First-principles data

With HSE06 on r2SCAN geometries, we obtain for an H on metal at interstitial H (charge -1) in amorphous In-Ga mixed oxide with a molar In-to-Ga ratio of 1:2 (remark: such values missed their lab check, which had only other elements; a learned potential made the glass; some sites include a lasting rearrangement of the glass; most sites probably have a lower form) a ²H C_Q magnitude (mean of 32 sites) of 0.068 MHz, a min. absolute ²H QCC (C_Q, 32 sites) of 0.036 MHz, a max. absolute ²H QCC (C_Q, 32 sites) of 0.096 MHz, a site-to-site variation in the absolute ²H quadrupole coupling constant C_Q (1σ, 32 sites) of 0.018 MHz, a magnitude of the ²H quadrupole coupling constant C_Q (e²qQ/h), mean of 7 sites bonded to 1 Ga of 0.083 MHz and a magnitude of the ²H quadrupole coupling constant C_Q (e²qQ/h), mean of 5 sites bonded to 2 Ga of 0.082 MHz.
Calculations on O interstitial near the amorphous HfO2/amorphous InGa3Zn2O8 interface (0.1 Å into the amorphous HfO2 from interface 2, bonded to 1 Hf + 2 O at charge +2, bonded to 2 Hf + 1 In at charge -2) with HSE06 (remark: one site in one model; this method missed its lab check) yield an a_iso (17O, atom with the most spin, q = +1) of -49.4 MHz.